Within HSEsol, Cu8Be15Ga8SnTe32 [P-4] is found to have a theoretical electronic band gap of 0.8 eV.
platinum mercury arsenide (PtHg7As16) [P-1] was studied in HSE06 hybrid DFT, where its theoretical electronic band gap equals 0.0 eV.
hafnium technetium oxide (Hf15TcO32) [Cm] was studied in r2SCAN meta-GGA, where its theoretical electronic band gap equals 1.8 eV.
lithium indium telluride (LiIn5Te8) [P-42m] was studied in G0W0 with spin-orbit coupling, where its theoretical electronic band gap equals 1.4 eV.
Within B3LYP, gallium aluminum phosphide (GaAl26P27) [F-43m] is found to have a theoretical electronic band gap of 3.0 eV.
Within HSE06 hybrid DFT, lithium barium tin telluride (Li2BaSnTe4) [I-42m] is found to have a theoretical electronic band gap of 1.2 eV.
Within r2SCAN+rVV10, orthorhombic CsCaI3 (NM calculation) is found to have a theoretical electronic band gap of 3.9 eV.
GaSiS3 [P-31m] was studied in G0W0 with spin-orbit coupling, where its theoretical electronic band gap equals 2.5 eV.
AgBiGeTe3 [Imm2] was studied in HSE06 hybrid DFT, where its theoretical electronic band gap equals 0.0 eV.
Ag2MgGeSe4 [Pc] was studied in DD-r2SCANH with spin-orbit coupling, where its theoretical electronic band gap equals 1.9 eV.
Within r2SCAN+rVV10, zinc beryllium telluride (ZnBe3Te4) [P-43m] is found to have a theoretical electronic band gap of 2.2 eV.
Within HSE06 hybrid DFT, La2CSe [R-3m] is found to have a theoretical electronic band gap of 0.3 eV.
Within HSE06 hybrid DFT, Mg2C [Fm-3m] is found to have a theoretical electronic band gap of 1.4 eV.
Within G0W0 with spin-orbit coupling, cadmium beryllium selenide (Cd3BeSe4) [I-42m] is found to have a theoretical electronic band gap of 2.2 eV.
SmPd3Te4 [Pm-3n] was studied in r2SCAN meta-GGA (remark: 4f levels left out), where its theoretical electronic band gap equals 0.0 eV.
Within DD-r2SCANH, Ti(CO3)2 [P2_1/c] is found to have a theoretical electronic band gap of 4.6 eV.